First-principles data

formula; symmetry; method; result; experiment
Th₂B₃C₂; Cmmm, No. 65; GGA-PBEsol; "volumetric mass density 9.40 g cm⁻³; DOS at the Fermi level 0.29 per eV per atom"; -
YAlI; P3̄m1, No. 164; r2SCAN+rVV10; "volumetric mass density 4.50 g cm⁻³; formation energy ΔEcp relative to the most competing phases 4 meV per atom; cohesive energy 4.22 eV atom⁻¹; DOS at the Fermi level 0.35 per eV per atom"; -
Se; P3̄m1, No. 164; r2SCAN+D4; volumetric mass density 5.44 g cm⁻³; Se (hexagonal chains, P3121): density = 4.81 g/cm³ (298 K)
Cu₂TlIn₆Bi; P4mm, No. 99; r2SCAN meta-GGA; "volumetric mass density 8.19 g cm⁻³; formation energy ΔEcp relative to the most competing phases 45 meV per atom; cohesive energy 2.68 eV atom⁻¹; DOS at the Fermi level 0.39 per eV per atom"; -